Simulation summary

Compound  Space group  System  Theory  Remark  Computed band gap Eg [eV]  expt.
Al2TeS  P4/mmm  -  HSE06  -  0.00  -
(11-20)-oriented La2NiTiO6 surface  R-3  11.1 Å thick  r²SCAN+rVV10  not the ground state  1.98  -
Ta4Nb4Mo  -  (110) slab, approximately 14 Å thick, indexed in the unit cell of the ordered structure  HSE06  -  0.00  -
In2PSb  I-42d  -  HISS  -  1.03  -
Sc2V2AsP3O16  Cm  -  HSE06  -  3.37  -
La2CrFeB8  Amm2  -  TPSS  -  0.00  -
(110)-oriented CaLaYAg surface  P4mm  5.1 Å thick  HSE06  -  0.00  -
TaNb  R-3m  -  HSE06  -  0.00  -
Cs2SrMnBr6  P-3m1  -  HSE06  -  4.50  -
(110)-oriented full-Heusler TiNi2Sn surface  -  6.4 Å thick  HSE12s+SOC  -  0.00  bulk TiNi2Sn (Heusler, Fm-3m): band gap = 0 eV (a metal, no gap)
(010)-oriented La3NiSi3 surface  Imm2  4.3 Å thick  LDA  -  0.00  -
(010)-oriented Hf5C4N surface  Immm  6.9 Å thick  PBEsol  -  0.00  -